Simulation summary

O vacancy in low-density a-InGaZnO4 (density 5.24 g/cm³), Fermi energy at EC, chemical potential set by ½O2 / DD-PBE0 (remark: a learned potential made the glass; not checked against measurements) / σ over samples of min E_f + Em (long-range), charge +2 0.29 eV
oxygen vacancy in amorphous mixed In–Zn oxide, metal ratio In:Zn = 1:3, Fermi energy at EC, chemical potential set by ½O2 / HSE06 (remark: a learned potential made the glass; not checked against measurements) / σ over samples of min E_f + Em (long-range), charge +2 0.31 eV
interstitial H in amorphous Ga-Zn oxide (Ga:Zn = 2:1), Fermi level at the conduction band minimum, against ½H2 / HSE06 (relaxed in HSE06) (remark: a learned potential made the glass; the activation energy is too high, to judge by measurements) / σ over samples of min E_f + Em (long-range), charge +1 0.17 eV
an O vacancy in amorphous In-Zn oxide (In:Zn = 1:2), Fermi level at the conduction band minimum, against ½O2 / HISS (remark: a learned potential made the glass; not checked against measurements) / σ over samples of min E_f + Em (long-range), charge +2 0.41 eV
interstitial hydrogen in amorphous indium gallium zinc oxide (In:Ga:Zn = 1:2:1), Fermi energy at EC, chemical potential set by ½H2 / DD-PBE0 (remark: a learned potential made the glass; the activation energy is too high, to judge by measurements) / σ over samples of min E_f + Em (long-range), charge +1 0.14 eV